Al8Mn4U (I4/mmm), (110) surface by r2SCAN => surface energy per unit area 1.79 J m-2
GaAgSeS (Cc) by r2SCAN+rVV10 => bulk modulus 61 GPa
SnS3 (P21/m) by r2SCAN+rVV10 => bulk modulus 21 GPa
MnNi2Te3 (P21/m) by r2SCAN+rVV10 (remark: the magnetic order is undecided) => net spin moment 0.41 μB per atom
Cd2HgO3 (R-3m) by HSE06 => calculated direct gap E_g^dir 1.48 eV, calculated band-gap energy (incl. SOC) 1.34 eV
SiC2N4 (Pn-3m) by HSE06 => calculated E_g 5.56 eV
Ga2BaB2O7 (Cmcm) by r2SCAN+rVV10 => net spin moment 0.00 μB per atom
NaAsS2 (P21/c) by r2SCAN+rVV10 => calculated density 2.96 g/cm³, formation energy with respect to competing phases -43 meV atom⁻¹, E_coh per atom 3.30 eV per atom; vs measured: density 2.86 g/cm³ (monoclinic, directly measured density)
BaCa(CO3)2 (P21/m) by the study of doping limits (r2SCAN, against HSE06's band edges) => n-type doping limit (E_CBM − E_F) 2.14 eV
RuNiYGe2 (I-4m2) by r2SCAN => volume 16.7 A^3/atom
CdCs2Te2 (Ibam) by HSE06+D3 => calculated direct gap E_g^dir 3.02 eV, calculated band-gap energy (incl. SOC) 2.75 eV, calculated density 4.92 g/cm³, formation energy with respect to competing phases -33 meV atom⁻¹
Co2FeMn (P4/mmm), (100) surface by r2SCAN => r²SCAN adsorption energy of O -1.021 eV
Al2Sr3O6 (I4/mmm) by r2SCAN => bulk modulus 134 GPa
ordered Cd0.75Zn0.25Se (P-43m), Hg_i by the study of a defect in DD-RSH-CAM (with r2SCAN+rVV10's lattice and size correction) => depth of the defect donor level below the conduction band edge (DD-RSH-CAM functional) 0.73 eV, distance of the deepest charge transition level from the closer band edge, calculated with DD-RSH-CAM 0.79 eV
ordered ZnSe0.5S0.5 (P-4m2), neutral V_Se, Se-rich by HSE06 => formation energy 3.82 eV
V4Bi6CaO20 (P-1) by r2SCAN+U => bulk modulus 51 GPa
NiLa2Sb (Pnma) by r2SCAN+rVV10 => bulk modulus 58 GPa
Pd13Rh2 (P-1) by r2SCAN => calculated E_g 0.00 eV
HfTaC2 (R-3m), interstitial H by r2SCAN => binding energy for single-H insertion -1.65 eV, volume change on inserting one H atom 2.7 Å³, change in total magnetic moment of the cell on adding one H atom 0.00 μB
V3CaO8 (C2/m), (101) surface by r2SCAN+U => valence band maximum below the vacuum level 6.57 eV
TaTi3C (C2/m) by r2SCAN => modulus of rigidity 61 GPa, Young's modulus 164 GPa
Mo2Sm2C3 (C2/m) by r2SCAN => bulk modulus 157 GPa
RhSbSe (P213), (210) surface by r2SCAN => surface energy per unit area 1.24 J m-2
Y15CoO32 (Cm) by r2SCAN => bulk modulus 152 GPa
Ta4NiAl (P4/nbm), (310) surface, no spin by r2SCAN => work function φ 4.30 eV
SiBr2Cl2 (C2/c), (11-2) surface by r2SCAN+rVV10 => surface energy per unit area 0.09 J m-2
GaLaSe2 (P21/m) by r2SCAN => ΔH_f -1.57 eV per atom
SnCs2Se3 (C2/m) by HSE06+D3 => ΔH_f -1.08 eV per atom
PdLaNaO3 (C2/m) by r2SCAN => volume 14.2 A^3/atom
Pd2LaGe (Pnma), (100) surface, sites: 2 by the study of adsorption in the RPA (on RPBE's orbitals and structures) => E(top) − E(best other site) for H in the RPA -0.17 eV
Sn15Be16RhAs32 (P2) by r2SCAN => modulus of rigidity 43 GPa, Young's modulus 108 GPa
BeAg2SiS4 (I-4) by evGW0 from r2SCAN => E_g^dir (evGW₀) 3.90 eV